{"formula": "Y2FeIr3", "sg": "R-3m", "xc": "r2SCAN", "states at Fermi level with spin-orbit coupling [per eV per atom]": 0.55, "cohesive energy with spin-orbit coupling [eV/atom]": 6.10}
{"formula": "BaLaCu2As2", "sg": "P-3m1", "xc": "r2SCAN", "absorption of a small sphere in water (400 to 700 nm) [μm²/μm³]": 14, "absorption of a small sphere in water (700 to 1350 nm) [μm²/μm³]": 2.0}